DFT results

Compound; Symmetry; System; Theory; Remark; Result
Ag single atom + V_S(top) in free-standing 1T-SnS2 monolayer; -; saddle-point geometry for through-sheet diffusion; r²SCAN+rVV10; -; deformation energy of the sheet 1.51 eV
Pd at the S site of monolayer PdS2 in the pentagonal phase (free-standing); -; -; r²SCAN+rVV10; not checked against measurements; "formation energy when neutral (from fcc Pd and α-S) 2.14 eV; defect formation energy in the neutral charge state, S-rich limit 2.79 eV; defect formation energy in the neutral charge state, Pd-rich limit 1.82 eV"
iridium; -; C interstitial migration, path: the lowest for long-range travel; RPBE; the same calculation in PBEsol missed its lab check; "ΔV_m (> 0 if the migration barrier rises under compression) 2.9 Å³; rate of change of the diffusion barrier with equibiaxial tensile strain in the (111) plane, lowest value over orientations -276 meV/%; biaxial strain sensitivity of the activation energy for migration, (111) plane, tension positive, signed maximum over orientations -27 meV/%; strain coefficient of the migration energy under uniaxial tension along [100] -26 meV/%"
Cu2O(100) with 5.6 bridging OH per 100 Å² (model for the native oxide on copper); -; reaction O-H* + WF6 → O-WF5* + HF, 1.43 nm² supercell, gas pressure 10 Pa; transition-state theory on rev-vdW-DF2//r²SCAN+rVV10; this method missed its lab check on sticking probabilities; "E_a(from adsorbed state, 250 °C) in the Arrhenius rate law 0.48 eV; log10[k(250 °C)/s⁻¹] for the adsorbed precursor state reacting 8.3; log10 of the backward rate constant (s⁻¹) at 250 °C -0.6; log10 γ (γ = reaction probability per collision) at 250 °C -5.4"
CH3/NbSi2(10-12) (Si-terminated); -; -; r²SCAN+rVV10//rev-vdW-DF2; the same calculation in rev-vdW-DF2 missed its lab check on binding energies; "free energy of adsorption with harmonic vibrational contributions at 200 °C and 10 Pa -1.25 eV; free energy of adsorption with harmonic vibrational contributions at 300 °C and 10 Pa -1.00 eV; free energy of adsorption with harmonic vibrational contributions at 400 °C and 10 Pa -0.75 eV"
H-transfer step from adsorbed SiH(CH3)3 to the Cu(111) surface, SiH(CH3)3* → Si(CH3)3* + H*; -; -; optB88-vdW//rev-vdW-DF2; the same calculation in rev-vdW-DF2 missed its lab check; "activation energy (E_a) relative to the adsorbed reactant state 0.35 eV; apparent activation energy relative to the gas-phase reactant -0.28 eV"
Al solute at the CSL-matched Cu(111)‖Ru(0001) interface; -; minimum-energy site, one solute / 0.72 nm², 13:12 surface supercell match, θ = 16.1°, Ru strains -2.7% and -2.7%; DFT-r2SCAN; an idealized interface, with no sites tried inside the Ru; "d_min(Al-Cu) at the Al solute 2.42 angstrom; d_min(Al-Ru) at the Al solute 2.55 angstrom; QTAIM charge of the Al solute 1.82 e; Voronoi atomic volume of segregated Al 12.4 Å³"
adsorbate-free monoclinic HfO2(001) surface; -; ordered monolayer of the phosphonic acid C10H6F17O3P (R-PO(OH)2 → RPO3H* + H*, R = 1H,1H,2H,2H-perfluorodecyl, H* on a surface anion); BEEF-vdW on rev-vdW-DF2 geometries; "not checked against measurements; a small difference, which magnifies errors; at one density or more, includes a rearrangement of the surface; at one density or more, protons moved, so the layer isn't quite the equation's product"; energy change per molecule added on taking the packing density from 2.53 to 3.79 per nm² (negative if energy is released) -3.1 eV
amorphous multicomponent oxide with In, Ga and Zn cations in a mole ratio of 4:2:3; -; "O atom (bonded to 2 In and 2 Zn; 3.61 Å from the defect) at interstitial H (charge -1; as H on metal; nearest metals Zn at 1.6 Å, In at 2.1 Å, In at 2.9 Å, In at 3.0 Å and In at 3.1 Å)"; DFT-r2SCAN; "not checked against measurements; a learned potential made the glass; usually not the lowest form at this charge; without the cell's charged background, about 0.2 eV higher per unit of positive charge; with the core hole its sign may differ"; "O 1s binding energy shift in the initial-state approximation, relative to the O mean in the pristine film -0.07 eV; initial-state O 1s core-level binding energy shift relative to the same atom in the defect-free structure 0.04 eV"
bare AlN(11-20) surface; -; "reaction Ga(CH3)3(g) → Ga(CH3)2* + CH3* (dissociative adsorption; Ga(CH3)2 goes to the N atom and CH3 to the Al atom) at two bonded surface atoms (bare Al and bare N), lateral cell area of 1.07 nm²"; ωB97M-V//r²SCAN+rVV10; not checked against measurements; "E_ads before reaction (negative = bound) -2.32 eV; reaction energy ΔE, separated reactants → product, at the most favorable site found -2.00 eV"
the reaction cyclo[CH(SiCl2)CHCHCHCH]* → (Cp)* + SiCl2* on Si-terminated PtSi(011) (axes b < a < c); -; -; harmonic transition-state theory on RPBE//rev-vdW-DF2; -; "log10 of the rate constant of the forward reaction in s⁻¹ at 200 °C 0.0; log10 of the rate constant of the forward reaction in s⁻¹ at 300 °C 2.4; log10 of the rate constant of the forward reaction in s⁻¹ at 400 °C 4.1; log10 of the backward rate constant in site⁻¹ s⁻¹ at 300 °C and unit coverages 4.2"
amorphous TiO2; -; one H2 molecule, at one cell's bottleneck, in a ring of 5 Ti and 5 O atoms, centred 1.67 Å from the nearest atom of the undisturbed glass, closest contact H to O 2.03 Å; r²SCAN+rVV10; "not checked against measurements; a learned potential made the glass; for the intact gas, which may also react with the glass"; "gas permeation barrier, taken as the maximum insertion energy along the easiest path through the glass with respect to the free gas 1.22 eV; overall diffusion barrier along the optimal minimum-energy path (MEP) through the glass, referenced to the lowest-energy site 1.23 eV; change in the permeation barrier due to zero-point motion 0.18 eV"
F_Si in Mo3Si(110) (Si-terminated, top-plane site); -; structural relaxation displaces fluorine from the site; rev-vdW-DF2; this method missed its lab check on pure metals; "reaction energy for substituting F for Si, consuming HF(g) and yielding ½ H2(g) and Si(s) 1.20 eV; segregation energy relative to the equivalent site 3.2 Å below the surface (negative if this site is favored) -3.56 eV"
dissociative ionization of gaseous Zn(CF3) by electron impact yielding Zn⁺ + CF3 + 2 e⁻; -; -; B2GP-PLYP-D3(BJ)//ωB97X-D3(BJ); not checked against measurements; minimum energy thermochemically required for the reaction at 0 K 9.94 eV
α-quartz germanium(IV) oxide; -; As interstitial (As(i)); DD-RSH-CAM; "a lower state may be missing; the host's gap may be too wide; this method missed its lab check"; "(+1/+3) CTL above the VBM 4.49 eV; (+1/+3) CTL below the CBM 4.18 eV; (−1/+1) CTL above the VBM 5.99 eV; (−1/+1) CTL below the CBM 2.67 eV"
non-crystalline Ga2O3; -; one H2 molecule, in the ring of 4 Ga and 4 O forming one cell's limiting constriction, whose centre lies 1.98 Å from the nearest atom of the undistorted network, shortest contact 1.89 Å for H···O; r²SCAN on r²SCAN+rVV10 geometries; "not checked against measurements; a learned potential made the glass; for the intact gas, which may also react with the glass"; gas permeation barrier, taken as the maximum insertion energy along the easiest path through the glass with respect to the free gas 1.60 eV
oxidative attack of H2O2 together with HF on the Si–Si bond of the silicon model cluster Si(SiH3)F2-SiH3 in water; -; +3 explicit H2O, [preassociated etchant] = 1 M, stepwise oxidation; PBE0-D3(BJ)/SMD//B3LYP-D4; "this method missed its lab check; in ωB97M-V/SMD it lies below a neighboring minimum, so is no barrier from that side"; ΔG_TS1 referenced to the separate reactants (Si–O bond making and H transfer, T = 25 °C) 36.8 kJ mol⁻¹
CHC(ads) → C2(ads) + H(ads) on Ru(0001) at a CN precoverage of 3.9 nm⁻²; -; lateral cell area: 1.02 nm²; r²SCAN+rVV10//rev-vdW-DF2; the same calculation in rev-vdW-DF2 missed its lab check on clean surfaces' barriers; "activation energy (E_a) relative to the adsorbed reactant state 1.45 eV; activation energy of the reverse reaction from the separately adsorbed products 0.75 eV; transition-state energy relative to that on the clean surface, both referenced to the gas phase 0.77 eV"
wurtzite Al0.67Sc0.33N with Zn on 18.8% of the cation sites and compensating vacancies on 6.25% of the N sites; -; stress-free, one quasi-random Al23Sc16Zn9N45 cell, single domain; DFT-HSE06; not checked against measurements; "e33 2.33 C/m2; e31 -0.50 C/m2; e15 -0.16 C/m2; e31,f -2.14 C/m2"
Ni(PF3)2 adsorbed on the NiSi (010) facet terminated by nickel and silicon (b axis shortest, c axis longest); -; -; rev-vdW-DF2; this method missed its lab check; formation energy taking Ni(s), HF(g), PH3(g) and H2(g) as the reference states -5.14 eV
gaseous GeMe3(vinyl); -; -; PBE0-D3(BJ); -; "dipole moment 0.21 D; E(HOMO) -7.51 eV; calculated ΔE_HOMO-LUMO 7.28 eV; ZPE 399.2 kJ mol⁻¹; standard-state entropy at 298 K 412 J/(mol K); calculated harmonic wavenumber of the strongest IR absorption band 841 1/cm"
amorphous multicomponent oxide with In, Ga and Zn cations in a mole ratio of 1:2:1; -; "O atom (neighbours Ga at 1.93 Å (which has 4 O), In at 2.18 Å (5 O), In at 2.24 Å (6 O), In at 2.24 Å (5 O); 2.46 Å from the defect) at an O vacancy holding one H (charge +1; as H on metal; the missing O was bonded to 1 In, 2 Ga and 1 Zn; nearest metals Ga at 1.8 Å, In at 2.0 Å, Ga at 2.5 Å, Zn at 2.6 Å and Ga at 3.7 Å)"; HSE06 on r²SCAN geometries; "such values missed their lab check; a learned potential made the glass; the sign means little, as η is near 1"; "NQCC C_Q for ¹⁷O 1.72 MHz; η_Q 0.89"
Ru-site P at the commensurate RuAl(110)/3C-SiC(111) heterointerface, Si-terminated on the SiC side; -; areal solute density 1/1.64 nm⁻², commensurate 13:20 surface cells, θ = 16.1°, ε(SiC) = 0.8%, -1.3%; DFT-PBEsol; "not checked against measurements; an idealized interface, with no sites tried inside the SiC"; minimum segregation energy over all sites, relative to a substitutional site in bulk RuAl (negative if bound) -1.00 eV
Lu7Te; Cmcm; r2SCAN-relaxed structure, a < b < c; DFT-HSE06; a lower, magnetic state may exist; areal ballistic conductance for transport normal to the (111) plane 0.448 ×10¹⁵ S/m²